crystal & symmetry & method & remark & result \\
\hline
Ca2IrZn3 & R-3m & r2SCAN meta-GGA & - & imaginary dielectric function ε_2 (interband only) at 3 eV 9.1; imaginary dielectric function ε_2 (interband only) at 5 eV 4.0 \\
Ti2Mn2CoIrGe2 & P-4m2 & r2SCAN meta-GGA & metallic, and in good metals electrons carry most of the heat & B/G 1.82; longitudinal sound velocity 6.35 km/s; shear-wave speed c_s 3.58 km/s; average speed of sound 3.98 km/s; θ_D 508 K; glass limit of κ_lat 1.4 W/(m K) \\
C10H22Cl2CuN2 & C2, No. 5 & r²SCAN+rVV10 & - & net spin moment 0.0 μB per atom \\
SrCa3Zn & P21/m, No. 11 & r2SCAN meta-GGA & - & net spin moment 0.0 μB per atom \\
Bi6O7Cl3F & Pnma, No. 62 & r²SCAN shifted to the HSE06 gap+SOC & - & absorption threshold for vertical transitions at α = 1 μm⁻¹ 3.68 eV; calculated excess of the optical onset over the energy gap 0.26 eV; absorption threshold for vertical transitions at α = 10 μm⁻¹ 4.14 eV; direct contribution to the absorption coefficient at 589 nm 0.00 per μm; ideal solar cell efficiency η (thickness L = 0.5 μm, direct absorption) 0.7 % \\
RhPd2Pt2 & R-3m, No. 166 & r2SCAN meta-GGA & - & volume per atom 15 Å^3/atom \\
NbCuIn & I4mm, No. 107 & r2SCAN meta-GGA & - & 5p-projected electron count per In site in the occupied bands 2.4; occupied In 5p band center relative to the Fermi level -3.87 eV \\
C2H6KN4O4P & Fdd2 & r²SCAN+rVV10 & - & electron effective mass 10.00 m_0 \\
FeV3(PO4)6 & R3 & r²SCAN+U & - & ΔE_f -2.3 eV atom⁻¹ \\
Cu3ZnCr8Se16 & R3m, No. 160 & r2SCAN meta-GGA & - & bulk modulus 80 GPa \\
Sr2MnNbO6 & I4/m, No. 87 & r²SCAN+U & - & 3d-projected electron count per Mn site in the occupied bands 4.9; mean energy of the filled manganese 3d states measured from the valence band edge -4.40 eV; 4d-projected electron count per Nb site in the occupied bands 2.6; mean energy of the filled niobium 4d states measured from the valence band edge -5.25 eV; 2p-projected electron count per O site in the occupied bands 5.1; mean energy of the filled oxygen 2p states measured from the valence band edge -3.74 eV \\
AgPtAuF6 & P-31c & r2SCAN meta-GGA & - & calculated smallest direct gap 1.27 eV; calculated band gap including spin-orbit coupling 0.97 eV \\
Ca4In5Sn2 & P2/m, No. 10 & r2SCAN meta-GGA & - & average Bader volume of Ca 15.4 Å³; average Bader volume of In 34.2 Å³; average Bader volume of Sn 34.1 Å³ \\
La2Ni3AuGa4 & P-4m2 & r2SCAN meta-GGA & - & average Bader volume of La 21.3 Å³; average Bader volume of Ni 16.6 Å³; average Bader volume of Au 23.2 Å³; average Bader volume of Ga 16.6 Å³ \\
ZnScInO4 & Imma, No. 74 & r2SCAN meta-GGA & - & 5p-projected electron count per In site in the occupied bands 0.7; mean energy of the filled indium 5p states measured from the valence band edge -2.93 eV; 2p-projected electron count per O site in the occupied bands 5.1; mean energy of the filled oxygen 2p states measured from the valence band edge -1.91 eV \\
Mg2PtZn & Cmcm, No. 63 & r2SCAN meta-GGA & - & electric field gradient V_zz at Mg -1.75 ×10²¹ V/m²; η_Q(Mg) 0.98; unsigned quadrupole coupling constant (QCC) of Mg 8.43 MHz; highest pure quadrupole resonance frequency of magnesium 2.24 MHz; electric field gradient V_zz at Zn -10.6 ×10²¹ V/m²; η_Q(Zn) 0.56 \\
La2YRh4Ge3 & P-4m2, No. 115 & r2SCAN meta-GGA & - & imaginary dielectric function ε_2 (interband only) at 3 eV 17; imaginary dielectric function ε_2 (interband only) at 5 eV 7.6 \\
NpOCl4 & I4/m, No. 87 & r²SCAN+rVV10 shifted to the HSE06 gap & - & calculated excess of the optical onset over the energy gap 0.19 eV; absorption threshold for vertical transitions at α = 10 μm⁻¹ 2.96 eV; direct contribution to the absorption coefficient at 589 nm 0.00 per μm; ideal solar cell efficiency η (thickness L = 0.5 μm, direct absorption) 7.1 % \\
Cu2CdGeTe2S2 & Fmm2, No. 42 & r²SCAN+SOC & - & valence-band spin splitting 47 meV; VB spin-splitting coefficient α 1.4 eV Å; conduction-electron spin splitting 42 meV; spin-splitting strength α in the conduction band 1.4 eV Å \\
ScHfS3 & P21/m, No. 11 & HSE06 hybrid DFT & - & calculated VBM–CBM gap 0.0 eV \\
RbCe2Cl6 & C2/c, No. 15 & HSE06 hybrid DFT & - & calculated smallest direct gap 1.14 eV \\
kesterite Cu2BeSnSe4 & - & r²SCAN shifted to the HSE06 gap & - & calculated excess of the optical onset over the energy gap 0.03 eV; absorption threshold for vertical transitions at α = 10 μm⁻¹ 1.93 eV; direct contribution to the absorption coefficient at 589 nm 24 per μm; ideal solar cell efficiency η (thickness L = 0.5 μm, direct absorption) 31.9 % \\
CaB2N2H10 & C2, No. 5 & r²SCAN+rVV10 & - & effective mass of holes at 18° to the a-axis 1.0 m_0; m_h at 18° to the (001) plane normal 4.2 m_0; hole mass along the b-axis 4.5 m_0 \\
KZn(CO3)F & P-6c2 & r2SCAN meta-GGA & - & 2p-projected electron count per O site in the occupied bands 4.9; mean energy of the filled oxygen 2p states measured from the valence band edge -3.26 eV; 2p-projected electron count per F site in the occupied bands 5.8; mean energy of the filled fluorine 2p states measured from the valence band edge -2.54 eV \\